ωB97M-V//ωB97X-D3(BJ) run on gas-phase dissociation Ru(CO)2(CNMe)⁻ → Ru(CO)(CNMe)⁻ + CO, CNMe: methyl isocyanide (remark: not checked against measurements) finished: 0 K dissociation energy = 2.00 eV
ωB97M-V//ωB97X-D3(BJ) run on gas-phase dissociation Ga(O2CH)3⁻ (rearranged) → Ga(O2CH)2⁻ (rearranged) + O2CH (remark: not checked against measurements) finished: 0 K dissociation energy = 2.89 eV
ωB97M-V//ωB97X-D3(BJ) run on the gas-phase dissociation Cu(CO)⁻ (in loosely held pieces) → Cu⁻ + CO (remark: not checked against measurements; a ground state's spin is unsure) finished: 0 K dissociation energy = 0.06 eV
ωB97M-V//ωB97X-D3(BJ) run on gas-phase dissociation SiMe2Cl2⁺ → SiMe2Cl + Cl⁺ (remark: not checked against measurements) finished: 0 K dissociation energy = 7.78 eV
ωB97M-V//ωB97X-D3(BJ) run on the gas-phase dissociation ZrCl3(SMe)⁺ → ZrCl3⁺ + SMe (remark: not checked against measurements) finished: 0 K dissociation energy = 2.20 eV
ωB97M-V//ωB97X-D3(BJ) run on gas-phase dissociation ZrCl(OMe)3⁻ → ZrCl(OMe)2⁻ + OCH3 (remark: not checked against measurements; the ion is at best metastable; a dipole-bound anion wouldn't show in this basis) finished: 0 K dissociation energy = 4.26 eV
ωB97M-V//ωB97X-D3(BJ) run on gas-phase dissociation ZnMe(OSiMe3)⁺ → Zn(OSiMe3) + CH3⁺ (remark: not checked against measurements) finished: 0 K dissociation energy = 4.29 eV
ωB97M-V//ωB97X-D3(BJ) run on the gas-phase dissociation SiHMeCl⁺ → SiHCl⁺ + CH3 (remark: not checked against measurements) finished: 0 K dissociation energy = 4.38 eV
ωB97M-V//ωB97X-D3(BJ) run on gas-phase F-loss channel [ZrF(OH)]⁺ → [Zr(OH)]⁺ + F (remark: not checked against measurements) finished: 0 K dissociation energy = 6.20 eV
ωB97M-V//ωB97X-D3(BJ) run on gas-phase dissociation NbF5(NH3)⁺ (in loosely held pieces) → NbF5 + NH3⁺ (remark: not checked against measurements) finished: 0 K dissociation energy = 0.73 eV
ωB97M-V//ωB97X-D3(BJ) run on SiF2ClBr⁻(g) → SiF2Br⁻(g) + Cl(g) (remark: not checked against measurements) finished: 0 K dissociation energy = 2.72 eV
ωB97M-V//ωB97X-D3(BJ) run on breakup of the free negative ion MoH2F2⁻ into MoHF2 and H⁻ fragments (remark: not checked against measurements; a ground state's spin is unsure) finished: 0 K dissociation energy = 3.23 eV
ωB97M-V//ωB97X-D3(BJ) run on Br⁺ elimination from CF2Br2⁺ in vacuum to yield CF2Br (remark: not checked against measurements) finished: 0 K dissociation energy = 3.84 eV
ωB97M-V//ωB97X-D3(BJ) run on GaH2 + NH3⁺ product channel in the gas-phase dissociation of GaH2(NH3)⁺ (remark: not checked against measurements) finished: 0 K dissociation energy = 5.23 eV
ωB97M-V//ωB97X-D3(BJ) run on the gas-phase dissociation HfCl4(NHMe2)⁺ (in loosely held pieces) → HfCl3(NHMe2)⁺ + Cl (remark: not checked against measurements) finished: 0 K dissociation energy = 1.72 eV
ωB97M-V//ωB97X-D3(BJ) run on the gas-phase dissociation RuH2(CO)2⁺ (rearranged) → RuH2(CO)⁺ (rearranged) + CO (remark: not checked against measurements; unsure, as CCSD(T) disagrees; a ground state's spin is unsure) finished: 0 K dissociation energy = 1.58 eV
ωB97M-V//ωB97X-D3(BJ) run on breakup of the free negative ion BO2⁻ into BO and O⁻ fragments (remark: not checked against measurements) finished: 0 K dissociation energy = 8.57 eV
ωB97M-V//ωB97X-D3(BJ) run on the gas-phase dissociation GaH2Et⁻ → GaH2 + C2H5⁻ (remark: not checked against measurements) finished: 0 K dissociation energy = 3.34 eV
ωB97M-V//ωB97X-D3(BJ) run on the gas-phase dissociation TaCl4Br⁺ → TaCl3Br⁺ + Cl (remark: not checked against measurements) finished: 0 K dissociation energy = 0.91 eV
ωB97M-V//ωB97X-D3(BJ) run on gas-phase dissociation Hf(iPr)Cl3⁻ → Hf(iPr)Cl2⁻ + Cl (remark: not checked against measurements) finished: 0 K dissociation energy = 5.24 eV
ωB97M-V//ωB97X-D3(BJ) run on the gas-phase dissociation MgH2⁺ (in loosely held pieces) → MgH⁺ + H (remark: not checked against measurements) finished: 0 K dissociation energy = 2.45 eV
ωB97M-V//ωB97X-D3(BJ) run on the gas-phase dissociation SeCl4⁻ → SeCl3 + Cl⁻ (remark: not checked against measurements) finished: 0 K dissociation energy = 1.87 eV
ωB97M-V//ωB97X-D3(BJ) run on the gas-phase dissociation n-C3F7⁻ → C2F4⁻ + CF3, parent molecule: heptafluoropropyl radical (remark: not checked against measurements) finished: 0 K dissociation energy = 3.86 eV
ωB97M-V//ωB97X-D3(BJ) run on breakup of the free negative ion CrO2Cl2⁻ into CrO2Cl and Cl⁻ fragments (remark: not checked against measurements; unsure, as CCSD(T) disagrees; the double hybrid and the other functionals disagree) finished: 0 K dissociation energy = 3.36 eV